Computed values

anatase-type TiO2 with Ti-site co-doping by 4 In and 4 Sb per 8 formula units (most stable configuration found, cell and ions fully relaxed, I-4m2 symmetry, ideal anatase axes (a ≤ b)) was studied in r2SCAN+rVV10 (remark: this method missed its lab check), where its frequency of the a-polarised soft phonon equals 250 cm⁻¹, its wavenumber of the soft transverse optical phonon polarised along b equals 250 cm⁻¹, its soft-mode wavenumber along c equals 232 cm⁻¹, its fractional soft-mode contribution to ε_ion along a equals 0.60, its Δε_soft/ε_ion along b equals 0.60 and its soft-mode fraction of the ionic dielectric tensor component ε_ion,cc equals 0.46. Within GGA-PBEsol, perovskite BaSnO3 ((001) film at -1% biaxial strain, space group I4/mcm, pseudocubic axes a ≤ b) (remark: the same calculation in r2SCAN+rVV10 missed its lab check; functionals give different space groups; r2SCAN+rVV10 missed a lab check of how strain shifts anatase's soft mode) is found to have a frequency of the a-polarised soft phonon of 130 cm⁻¹, a wavenumber of the soft transverse optical phonon polarised along b of 130 cm⁻¹, a soft-mode wavenumber along c of 135 cm⁻¹, a fractional soft-mode contribution to ε_ion along a of 0.33, a Δε_soft/ε_ion along b of 0.33 and a soft-mode fraction of the ionic dielectric tensor component ε_ion,cc of 0.26. Within r2SCAN+rVV10, layered perovskite Sr3Ti2O7 (Ruddlesden-Popper) with 1 La in place of Sr and 1 Al in place of Ti for every 2 formula units (lowest arrangement found, stress-free, space group Amm2, the ideal Ruddlesden-Popper cell's axes a ≤ b) (remark: this method missed its lab check; functionals disagree on whether it's polar) is found to have a frequency of the a-polarised soft phonon of 158 cm⁻¹, a wavenumber of the soft transverse optical phonon polarised along b of 158 cm⁻¹, a soft-mode wavenumber along c of 207 cm⁻¹, a fractional soft-mode contribution to ε_ion along a of 0.19, a Δε_soft/ε_ion along b of 0.19 and a soft-mode fraction of the ionic dielectric tensor component ε_ion,cc of 0.11. Within r2SCAN+rVV10, a rutile TiO2/SnO2 (110) superlattice (alternating blocks of 2 and 1 cation planes, no applied stress, P2/m, directions indexed on the ideal rutile cell, taking a ≤ b) (remark: this method missed its lab check; the rutile cell can't hold a distortion that may lower it; undoped rutile TiO2 comes out much too soft) is found to have a frequency of the a-polarised soft phonon of 215 cm⁻¹, a wavenumber of the soft transverse optical phonon polarised along b of 215 cm⁻¹, a soft-mode wavenumber along c of 43 cm⁻¹, a fractional soft-mode contribution to ε_ion along a of 0.37, a Δε_soft/ε_ion along b of 0.37 and a soft-mode fraction of the ionic dielectric tensor component ε_ion,cc of 0.80.